Within HSE06//r²SCAN+rVV10, amorphous HfO2 with 6.7 OH per nm², after replacing 3.3 OH per nm² by Br (1.20 nm² cell) (remark: a rebuilt layer, which a real surface needn't reach; one patch of a glass that a learned potential made) is found to have a change in vacuum level on surface modification, aligned to the potential in the slab interior of 1.56 eV.

Within HSE06//r²SCAN+rVV10, initially bare rutile TiO2(110), after replacing 1.7 O per nm² by 2 Cl each (1.15 nm² cell) (remark: a rebuilt layer, which a real surface needn't reach; sensitive to the slab's thickness) is found to have a change in vacuum level on surface modification, aligned to the potential in the slab interior of 0.74 eV.

a rearranged form of amorphous Si3N4 with F and NH, after replacing 3.4 N per nm² by 3 F each (simulation cell with a 1.16 nm² cross-section parallel to the surface) was studied in rev-vdW-DF2//r²SCAN+rVV10 (remark: a rebuilt layer, which a real surface needn't reach; one patch of a glass that a learned potential made), where its change in vacuum level on surface modification, aligned to the potential in the slab interior equals 0.69 eV.

originally adsorbate-free Si(100) with buckled dimer rows in p(2×2) order, with 3.4 HCl nm⁻² added by adsorption (simulation cell with a 1.18 nm² cross-section parallel to the surface) was studied in rev-vdW-DF2//r²SCAN+rVV10 (remark: r2SCAN+rVV10 missed its lab check on level shifts), where its change in vacuum level on surface modification, aligned to the potential in the slab interior equals 0.34 eV.

initially bare monoclinic ZrO2(-111), after adsorbing 1.5 HF per nm² (1.33 nm² cell) was studied in RPBE//r²SCAN+rVV10, where its change in vacuum level on surface modification, aligned to the potential in the slab interior equals -0.19 eV.

bixbyite-type In2O3(111) with 5.1 HCl per nm² adsorbed on the clean surface (simulation cell with a 1.78 nm² cross-section parallel to the surface) was studied in rev-vdW-DF2//r²SCAN+rVV10 (remark: a rebuilt layer, which a real surface needn't reach), where its change in vacuum level on surface modification, aligned to the potential in the slab interior equals 0.47 eV.

Within HSE06//r²SCAN+rVV10, an initially bare amorphous Al2O3 slab with 5.4 O/nm² removed and 2 Cl added in place of each (simulation cell with a 1.11 nm² cross-section parallel to the surface) (remark: a rebuilt layer, which a real surface needn't reach; one patch of a glass that a learned potential made) is found to have a change in vacuum level on surface modification, aligned to the potential in the slab interior of 1.28 eV.

Si0.5Ge0.5(100)-(2×1) with one H per dimer atom, at an adsorbed HF amount of 2.4 nm⁻² (simulation cell with a 1.23 nm² cross-section parallel to the surface) was studied in rev-vdW-DF2//r²SCAN+rVV10 (remark: a rebuilt layer, which a real surface needn't reach; one random arrangement of the alloy; r2SCAN+rVV10 missed its lab check on level shifts), where its change in vacuum level on surface modification, aligned to the potential in the slab interior equals 0.41 eV.

initially bare GaN(10-10), after adsorbing 6.1 HF per nm² (0.99 nm² cell) was studied in r²SCAN+rVV10, where its change in vacuum level on surface modification, aligned to the potential in the slab interior equals 1.93 eV.

Within RPBE//r²SCAN+rVV10, hydroxylated α-quartz SiO2(0001) (9.7 geminal silanols/nm²) after adsorption of 1.4 HF/nm² (simulation cell with a 1.44 nm² cross-section parallel to the surface) is found to have a change in vacuum level on surface modification, aligned to the potential in the slab interior of -0.33 eV.

Within RPBE//r²SCAN+rVV10, initially bare wurtzite ZnO(10-10), after adsorbing 8.9 HCl per nm² (1.34 nm² cell) (remark: a rebuilt layer, which a real surface needn't reach) is found to have a change in vacuum level on surface modification, aligned to the potential in the slab interior of 1.47 eV.

Within RPBE//r²SCAN+rVV10, HBr-adsorbed AlN(10-10) (surface density 1.1 HBr nm⁻², no preadsorbed species) (simulation cell with a 0.93 nm² cross-section parallel to the surface) is found to have a change in vacuum level on surface modification, aligned to the potential in the slab interior of 0.59 eV.

a rearranged form of amorphous InGaZnO4 with OH, after replacing 1.7 OH per nm² by F (1.16 nm² cell) was studied in r²SCAN+rVV10 (remark: one patch of a glass that a learned potential made), where its change in vacuum level on surface modification, aligned to the potential in the slab interior equals 0.53 eV.